Formula & Space group & Case & Method & Result \\
\hline
MgCu$_{2}$Se$_{2}$ & R$\bar{3}$m, #166 & - & MVS & mean electron effective mass 0.14 m_e \\
Rh6PtGa & C2/m & neutral Ga-on-Pt antisite, 32-atom cell & r2SCAN+rVV10 & density of states within about 0.4 eV of the Fermi level 1.091 states/eV per atom \\